yttrium scandium aluminum nitride YScAlN₃ (space group P3m1), (112̄0) face, 9.5 Å thick film by DFT (PBE) (remark: doubtful: it includes the strain energy of another functional's geometry) => surface energy γ 1.99 J m⁻²
ordered Cs₀.₅Rb₀.₅H (space group P4/mmm) by PET-OMat-S (machine-learned potential) => mean atomic volume 30.8 Å^3/atom
ordered Ge₀.₈Si₀.₂ (space group R3̄m), phosphorus substituting for silicon, 1-in-14 replacement by r2SCAN+rVV10 (remark: doubtful: it includes the strain energy of another functional's geometry) => substitution energy E_sub 0.62 eV
lithium copper indium telluride LiCuIn₂Te₄ (space group I4̄) by CHGNet 0.3.0 (machine-learned potential) => ΔH_mix relative to CuInTe₂ (I4̄2d) and LiInTe₂ (I4̄2d) 0.029 meV/atom
ordered MgGe₀.₅Si₀.₅N₂ (space group P2₁), neutral germanium-on-silicon antisite, 32-atom cell, μi = μi(pure element) by PBE+D3(BJ) (remark: doubtful: it includes the strain energy of another functional's geometry) => formation enthalpy 2.85 eV
NiCu (space group P-6m2), Co substituting for Cu, 5.56% Co by DFT-LDA => N(E) within ~0.4 eV of EF 1.155 states/eV per atom, spin polarization near the Fermi level -26.91 %, total magnetization of the cell 5.597 Bohr magnetons
CdMgSTe (space group P3m1) by PET-MAD-S 1.6 (machine-learned potential) => mean atomic volume 29.0 Å^3/atom
tetragonal SiS₂(110) surface, 8.0 Å thick film by PBE+D3(BJ) => VBM depth below vacuum 6.74 eV